Calculated properties

- Cd5SnS4Te2 in P3m1: HSE06 hybrid DFT formation energy -0.53 eV per atom